* a-Al2O3 on a-InGaZnO4, O atom (bonded to 4 Al at 1.77 to 2.11 Å; 4.1 Å from the defect's centre; 4.5 Å into the amorphous Al2O3 from the interface) at an O vacancy (charge +2; 0.4 Å into the amorphous Al2O3 from the interface) in a stack: HSE06 ΔSCF (remark: atoms' shifts narrowly missed their lab check; one small model of the interface; includes a wider rearrangement of the stack; atoms move off their sites) O 1s CLS vs. the same atom with the defect absent 1.51 eV
* amorphous InGaZnO4, O atom (neighbours Ga at 2.02 Å (which has 5 O), In at 2.08 Å (5 O), In at 2.10 Å (5 O), Zn at 2.40 Å (5 O); 2.55 Å from the defect) at an O vacancy holding one H (charge -1; as H on metal; the missing O was bonded to 1 In, 1 Ga and 1 Zn; nearest metals In at 1.6 Å, Ga at 1.7 Å, Zn at 2.5 Å, Zn at 2.7 Å and Ga at 3.7 Å): LAK ΔSCF on r²SCAN geometries (remark: not checked against measurements; a learned potential made the glass; metals trap two of the electrons, and in HSE06 such forms are almost never as stable as charge +1; without the cell's charged background, about 0.2 eV higher per unit of positive charge) XPS chemical shift ΔE_b of the O 1s level relative to its mean in the defect-free film -0.52 eV
* amorphous In-Ga-Zn-O (In:Ga:Zn = 1:3:6), O atom (neighbours Ga at 1.83 Å (which has 4 O), Zn at 1.89 Å (4 O), Zn at 1.95 Å (4 O)), defect-free, quenched sample 2: LAK ΔSCF on r²SCAN geometries (remark: not checked against measurements; a learned potential made the glass) XPS chemical shift ΔE_b of the O 1s level relative to its mean in the defect-free film -0.20 eV
* amorphous Ga-Zn-O with Ga:Zn = 1:1, hydroxyl's O at interstitial H (charge -1; with two electrons trapped on metals): r²SCAN ΔSCF (remark: a learned potential made the glass; without the cell's charged background, about 0.2 eV higher per unit of positive charge; some sites may ionize in a larger cell; most sites include a lasting rearrangement of the glass; most sites are probably less stable than at charge +1) mean O 1s core-level binding-energy shift over 8 sites (relative to the O mean in the defect-free film) 0.87 eV, E_b(O 1s, lowest of 8 sites) − E_b(O 1s, defect-free film mean) 0.40 eV, XPS binding-energy shift of O 1s from the oxygen average in the defect-free film (highest value among 8 sites) 1.22 eV
* (101) surface of α-cristobalite SiO2 with a single-silanol density of 4.9 nm⁻², O atom (in a molecule with no bond to the surface; bonded to H and C; donating an H bond to O) of intact adsorbed acetic acid, coverage 0.61 per nm²: HSE06 ΔSCF on r²SCAN+rVV10 geometries (remark: not checked against measurements) O 1s core-level shift (CLS) from the O with H and C as bonded neighbors in an isolated AcOH molecule -0.45 eV
* amorphous In-Ga-Zn-O (In:Ga:Zn = 5:1:6), O atom (neighbours Zn at 1.93 Å (which has 4 O), Zn at 1.96 Å (4 O), In at 2.09 Å (6 O)), defect-free, quenched sample 3: r²SCAN ΔSCF (remark: not checked against measurements; a learned potential made the glass) XPS chemical shift ΔE_b of the O 1s level relative to its mean in the defect-free film -0.73 eV
* amorphous In-Ga-Zn oxide (In:Ga:Zn = 1:2:1), O atom (neighbours Ga at 1.89 Å (which has 4 O), Ga at 1.89 Å (4 O), Ga at 1.98 Å (5 O)), defect-free, quenched sample 3: HSE06 ΔSCF on r²SCAN geometries (remark: not checked against measurements; a learned potential made the glass) XPS chemical shift ΔE_b of the O 1s level relative to its mean in the defect-free film 0.47 eV
* monoclinic HfO2(001) between TiN(111) electrodes, O atom (bonded to 4 Hf at 2.09 to 2.24 Å; 4.1 Å into the monoclinic HfO2(001) from the electrode's outer plane) in a stack: LAK ΔSCF on r²SCAN geometries (remark: atoms' shifts narrowly missed their lab check; one small model of the interface; the shift's zero is unsure by a few tenths of an eV) O 1s peak shift towards higher binding energy from the average position in monoclinic HfO2(001) at 3 to 5.5 Å from the metal surface 0.33 eV
* crystalline Si(001) with a nitrided SiO2 overlayer, O atom (bonded to 2 Si at 1.63 to 1.64 Å with an angle of 142°; 3.2 Å from the defect's centre; 1.7 Å into the amorphous SiO2 from the interface) at a Si dangling bond (backed by three Si, a model of the Pb1 centre) (charge 0; spin moment 1 μB; 0.6 Å into the Si from the interface) in a stack: HSE06 ΔSCF (remark: atoms' shifts narrowly missed their lab check; one small model of the interface; the mean of any spin-split line) O 1s CLS vs. mean BE inside defect-free a-SiO2 -0.54 eV
* beta-Si3N4 (space group P6_3/m, no. 176), P on the Si site next to the O interstitial, charge -1, atom: O with 1 P at 1.49 Å, part of the defect: r²SCAN ΔSCF (remark: such values missed their lab check) ΔE_B(O 1s) relative to O_N (q = +1) -4.59 eV, initial-state term of ΔE_B(O 1s) (reference: O on the N site, defect charge +1) -4.65 eV, final-state component of the O 1s CLS (vs. O_N with q = +1) 0.06 eV
* β-Ga2O3, Al on the Ga site next to the O self-interstitial, charge -2, on the Ga site with 6 O at 1.94 to 2.08 Å, atom: O with 4 Ga at 2.03 to 2.07 Å and 3 O at 2.38 to 2.41 Å, part of the defect: r²SCAN ΔSCF (remark: such values missed their lab check) ΔE_B(O 1s) relative to the perfect-crystal O site average -2.26 eV, O 1s BE shift due to initial-state effects, relative to the pristine bulk value averaged over O sites -2.01 eV, final-state relaxation contribution to the O 1s BE shift from the perfect-lattice O site average -0.25 eV
* Mo(110), with half a layer of O in threefold hollows (2×1), O atom (bonded to C, and to Mo of the surface) of intact adsorbed RuCpEt(CO)2, coverage 0.89 per nm²: RPBE ΔSCF on r²SCAN+rVV10 geometries (remark: not checked against measurements) core-level O 1s binding-energy shift (relative to O bonded to C in gaseous RuCpEt(CO)2, after adding the adsorbate-free surface's work function) -2.28 eV
* bare (111)-oriented platinum surface, O atom (in C9H9O3Ru; bonded to C; O-C 1.15 Å) of the adsorbed product of the step Ru(dmbd)(CO)3 → C9H9O3Ru* + H* (Ru(dmbd)(CO)3 dissociates at a C-H bond of one of the diene's methyls; dmbd = 2,3-dimethylbutadiene), coverage 0.94 per nm²: PBEsol ΔSCF on r²SCAN+rVV10 geometries (remark: not checked against measurements; the program warned about the relaxation's electronic state; the product may have lower forms; a charge-transfer final state, so the main line may lie higher) ΔBE(O 1s) vs. O bonded to C in Ru(dmbd)(CO)3(g) (adsorbate-free surface work function added) -0.60 eV
* corundum (Al2O3), Cl on the O site next to the O self-interstitial, charge +1, atom: O with 1 O at 1.42 Å and 2 Al at 1.74 to 1.91 Å, part of the defect: PBEsol ΔSCF on r²SCAN geometries (remark: such values missed their lab check) E_B(O 1s) − E_B(O 1s, perfect crystal) 1.64 eV
* a-Al2O3 on a-In3GaZn2O8, O atom (bonded to 1 H at 1.00 Å and 2 Al at 1.80 to 1.83 Å; bonded to the added H; 2.0 Å into the amorphous Al2O3 from the interface) at an O vacancy with added 2 H (charge +4; 0.3 Å into the amorphous In3GaZn2O8 from the interface) in a stack: r²SCAN ΔSCF on HSE06 geometries (remark: atoms' shifts narrowly missed their lab check; one small model of the interface; includes a wider rearrangement of the stack; the passivant doesn't stay bonded at the defect; a lower structure may be missing) O 1s CLS vs. the same atom with the defect absent 3.52 eV
* a-HfO2 with OH coverage of 6.7 nm⁻², O atom (bonded to C, and to Hf of the surface) of intact adsorbed CF3COOH, coverage 0.84 per nm²: HSE06 ΔSCF on r²SCAN+rVV10 geometries (remark: not checked against measurements; one small patch, and a learned potential made the glass; at best metastable, as a reacted form is lower; a bond of the surface opens) O 1s core-electron binding energy shift (ΔCEBE) relative to O bound to C in an isolated CF3COOH molecule -3.57 eV